Task: estimate the r2SCAN meta-GGA result for Na3SbSe4 (I-42m, no. 121).
Answer: a-axis length 6.643 angstrom, mass density 3.204 g/cm^3 and mean nearest-neighbour (NN) spacing 2.638 angstrom

Q: What does DFT (PBEsol) give for the silver aluminum gallium selenide Ag3AlGa2Se6 (C2, no. 5)?
A: The G_VRH is 18.09 GPa, the Young's modulus E in the Hill approximation is 49.36 GPa, the frequency of the highest optical mode at Γ in the computed cell is 346.0 1/cm, the energy relative to the composition-weighted average of AgAlSe2 and AgGaSe2 in their P-4m2 forms is 1.254 meV atom⁻¹, the ν_VRH is 0.364 and the isotropic aggregate VP is 3.923 km/s.